Substitutional Ge on the Al site at a perfect basal ⟨a⟩ screw dislocation in AlN [P6<sub>3</sub>mc, #186] (Burgers vector 1/3⟨11-20⟩, line along ⟨11-20⟩, core structure: shuffle set, in the middle of a six-membered ring, one defect per 12.4 Å of line) was studied in r²SCAN, where its distance between Ge and its closest neighboring atom at the core, charge +1 equals 1.85 Å, its net atomic charge of Ge at the dislocation core from Löwdin population analysis, charge state +1 equals 1.25 e, its distance of the lowest-energy site from the dislocation core centre, charge state +1 equals 3.9 Å and its excess Voronoi volume of its most stable site in the clean dislocation core, for charge state +1 equals 0.2 %.
an added Ge atom in a-AlN (charge state q = +1, lowest-energy site per supercell, averaged over supercells) was studied in r²SCAN (remark: this method missed its lab check; a learned potential made the glass; charge or spin leaves the guest in some cells), where its distance from Ge to its nearest neighbor equals 1.91 Å.